HSE12s run on In₃As₂P (#36) (remark: doubtful: it includes the strain energy of another functional's geometry) finished: ΔH_mix relative to InP (P63mc) and InAs (P63mc) = 1.584 meV per atom